Q: What does r2SCAN+rVV10 give for MoGe3P5 in P-3m1?
A: The volume is 19.9 Å³ per atom.